First-principles data

r²SCAN predicts that the (0001) surface of SrGa12O19 (P63/mmc) (remark: may be polar) has a surface energy of 1.39 J/m2.
r²SCAN+rVV10 gives CdBe3Te4 (Pmn2_1) a bulk modulus of 55 GPa.